First-principles data

compound  space group  system  experiment  method  remark  result
AgBGeO4  I-4  neutral silver vacancy (VAg), pure-element reservoirs, 28-atom supercell  -  vdW-DF2  doubtful: it includes the strain energy of another functional's geometry  defect formation energy 0.6 eV
Ho2SbO2  I4/mmm  (101) surface, 3.6 Å film  -  PBEsol  -  surface energy 0.8 J/m2
Cs2InBr5  I4mm  -  -  PBEsol  -  bulk modulus 10 GPa
Sc5As3Se3  Pmm2  -  -  PBEsol  -  energy of formation -1.0 eV/atom
Cd8S5Te3  Cm  N substituting for S (site 5 of 5), 1 in 10  -  PET-OMat-S (machine-learned potential)  -  substitution energy 3.3 eV
In7CrNi8  Cmmm  middle dopant pair  -  PBEsol  -  density of states within about 0.4 eV of the Fermi level 0.594 states/eV per atom; spin polarisation near the Fermi level 5.49 %; net spin moment of the cell 7.808 μB; largest spin moment on one atom 3.079 μB
Ti5Mg  P-6m2  (11-20) slab, 4.4 Å thick film  -  PBEsol  -  work function 3.4 eV
Ruddlesden–Popper Ti2Sr3O7  I4/mmm  -  band gap 3.2 eV (layered perovskite)  DD-r2SCANH  -  theoretical widest gap near the Fermi level 4.067 eV; theoretical gap between filled and empty levels 4.067 eV
Engel's salt (KMgH9C2O10)  -  neutral interstitial lithium (Li_i), pure-element reservoirs, 46-atom supercell  -  MACE-MPA-0 (machine-learned potential)  -  defect formation energy -1.3 eV
Ga2PSb  C2/m  -  -  PET-OMat-S (machine-learned potential)  doubtful  volume 21 Å³/atom
Ag2Te3  Immm  (010) surface, 4.3 Å film  -  HISS  doubtful  work function 4.1 eV
ZnCoTi2  P4/mmm  (1 1 0) slab, 10.6 Å thick film  -  r2SCAN+rVV10  -  work function 4.4 eV
GaIn2As3  Pm  neutral indium vacancy (VIn) (site 2 of 4), pure-element reservoirs, 24-atom supercell  -  SCAN+rVV10  doubtful: it includes the strain energy of another functional's geometry  defect formation energy 3.5 eV
RbWCl6  R-3m  -  -  PET-MAD-S 1.6 (machine-learned potential)  -  shear modulus (Hill average) 6.01 GPa; Young's modulus (Hill average) 15.70 GPa; elastic constant C11 19.40 GPa; elastic constant C12 11.01 GPa; elastic constant C13 7.31 GPa; elastic constant C33 33.40 GPa
Cu2Ag3Co  C2/m  (1 0 0) slab, 4.1 Å thick film  -  EAM (force field)  -  surface energy 1.3 J/m2
Al4CoGd2Ge2  I4/mmm  (1 0 0) slab, 8.2 Å thick film  -  PBEsol  -  surface energy 1.5 J/m2